First-principles data

aqueous conversion of [Hf(C7H3NO4)(OH)2(H2O)2] (pentagonal bipyramidal, singlet, ligand bound by 2 carboxyl O and 1 ring N) to [Hf(C7H3NO4)(OH)2(H2O)3] (dodecahedral, singlet, ligand bound by 2 carboxyl O and 1 ring N), balanced by liquid water; ligand, in any protonation state: dipicolinate by LC-ωPBE-D3(BJ)/SMD//B3LYP-D4 with no outer waters (remark: not checked against measurements) -> standard Gibbs energy change at 25 °C 26.7 kJ/mol
Ruddlesden-Popper Ca5Ti4O13, stress-free, space group Cmc21, the ideal Ruddlesden-Popper cell's axes a ≤ b by GGA-PBEsol (remark: the same calculation in PBEsol on the r2SCAN+rVV10 structure missed its lab check) -> optical permittivity along a 5.83, optical permittivity along b 5.83, optical permittivity along c 5.64
the gas-phase dissociative electron attachment e⁻ + ScCl2(NEt2) → ScCl(NEt2)⁻ (rearranged) + Cl by CCSD(T)//ωB97X-D3(BJ) (remark: not checked against measurements; spin-contaminated) -> thermochemical threshold energy at 0 K 4.46 eV
m-HfO$_{2}$, vacancy–H defect pair (V$_{O}$–H$_{i}$), 3-fold Hf-coordinated O site, mean distance 2.08 Å, total magnetic moment 0 μB for q = +1 and 1 μB for q = 0 by HISS (remark: one charge is never the lowest (negative U); such values missed their lab check) -> relaxation energy (charge +1, from the geometry of charge 0) 1.03 eV, Huang Rhys factor (charge +1, from the geometry of charge 0) 26, effective phonon energy (charge +1, along the +1/0 configuration coordinate) 33 meV, effective phonon energy (charge 0, along the +1/0 configuration coordinate) 31 meV